Simulation summary

Crystal & Symmetry & expt. & Method & Superconducting temperature by isotropic Eliashberg theory [K] \\
\hline
Li1 Nb2 Se4 & R-3m & - & isotropic Eliashberg theory in PBEsol & 2.5 \\
B3 Mo1 Sc1 & Cmcm & - & isotropic Eliashberg theory in r2SCAN & 0.0 \\
La7 Lu1 & Fm-3m & - & isotropic Eliashberg theory in PBEsol & 8.0 \\
YRuAsO & P4/nmm & - & isotropic Eliashberg theory in PBEsol & 0.0 \\
In1 La1 Sn2 & P4/mmm & - & isotropic Eliashberg theory in PBEsol & 0.8 \\
B4 Na1 Rh4 Sr1 & F222 & - & isotropic Eliashberg theory in r2SCAN & 0.0 \\
In1 N1 Ti2 & P63/mmc & superconducting temperature 7.3 K (Cr2AlC type, polycrystal, resistivity) & isotropic Eliashberg theory in r2SCAN & 1.0 \\
Hg1 In2 Pd1 Ra1 & I4mm & - & isotropic Eliashberg theory in PBEsol & 1.4 \\
Li1 Se4 Sn3 & Pm-3m & - & isotropic Eliashberg theory in PBEsol & 4.0 \\
Nb4Hg & I4/mmm & - & isotropic Eliashberg theory in PBEsol & 7.7 \\
In3 Ni2 & P-3m1 & - & isotropic Eliashberg theory in PBEsol & 0.0 \\
LaCoSiH & P4/nmm & - & isotropic Eliashberg theory in PBEsol & 0.3 \\